W3U2Si4 in P21/c / r2SCAN meta-GGA / maximum on-site magnetic moment: 1.92 μB / spontaneous magnetization: 0.34 T / abs((N_↑ − N_↓)/(N_↑ + N_↓)) at EF: 28 % / energetic preference for ferromagnetism over the lowest-lying alternative ordering: 8 meV per magnetic atom
Co3C in Pnma / r2SCAN meta-GGA / maximum on-site magnetic moment: 1.38 μB / spontaneous magnetization: 1.27 T / abs((N_↑ − N_↓)/(N_↑ + N_↓)) at EF: 60 %
Al2Fe6C in Fm-3m / r2SCAN meta-GGA / maximum on-site magnetic moment: 2.39 μB / spontaneous magnetization: 0.00 T / abs((N_↑ − N_↓)/(N_↑ + N_↓)) at EF: 0.0 % / energetic preference for ferromagnetism over the lowest-lying alternative ordering: -5 meV per magnetic atom
V2Fe3O8 in P1 / r2SCAN+U / maximum on-site magnetic moment: 3.92 μB / spontaneous magnetization: 1.06 T / energetic preference for ferromagnetism over the lowest-lying alternative ordering: -32 meV per magnetic atom
CoV in Pm-3m / r2SCAN meta-GGA / maximum on-site magnetic moment: 1.56 μB / spontaneous magnetization: 0.95 T / abs((N_↑ − N_↓)/(N_↑ + N_↓)) at EF: 63 % / energetic preference for ferromagnetism over the lowest-lying alternative ordering: 77 meV per magnetic atom
Y2Mn2NiSi3 in P4/nmm / DFT (PBEsol) (remark: the magnetic order is undecided) / maximum on-site magnetic moment: 1.77 μB / spontaneous magnetization: 0.00 T / abs((N_↑ − N_↓)/(N_↑ + N_↓)) at EF: 0.0 % / energetic preference for ferromagnetism over the lowest-lying alternative ordering: -1 meV per magnetic atom
Gd2SiO4Te in Pbcm / r2SCAN meta-GGA / maximum on-site magnetic moment: 6.91 μB / spontaneous magnetization: 0.00 T / energetic preference for ferromagnetism over the lowest-lying alternative ordering: -2 meV per magnetic atom
CaCuGe2O6 in C2/c / r2SCAN+rVV10 / maximum on-site magnetic moment: 0.71 μB / spontaneous magnetization: 0.00 T / energetic preference for ferromagnetism over the lowest-lying alternative ordering: -4 meV per magnetic atom
Gd2CF2 in P-3m1 / r2SCAN+rVV10 / maximum on-site magnetic moment: 6.91 μB / spontaneous magnetization: 0.00 T / energetic preference for ferromagnetism over the lowest-lying alternative ordering: -4 meV per magnetic atom
CoKN in Pnma / r2SCAN meta-GGA / maximum on-site magnetic moment: 1.98 μB / spontaneous magnetization: 0.00 T / energetic preference for ferromagnetism over the lowest-lying alternative ordering: -19 meV per magnetic atom
PdMnF4 in Pnc2 / r2SCAN+U / maximum on-site magnetic moment: 4.21 μB / spontaneous magnetization: 0.00 T / energetic preference for ferromagnetism over the lowest-lying alternative ordering: -9 meV per magnetic atom
Bi2Co2Cs in I4/mmm / r2SCAN meta-GGA (remark: the magnetic order is undecided) / maximum on-site magnetic moment: 1.98 μB / spontaneous magnetization: 0.00 T / abs((N_↑ − N_↓)/(N_↑ + N_↓)) at EF: 0.0 % / energetic preference for ferromagnetism over the lowest-lying alternative ordering: -1 meV per magnetic atom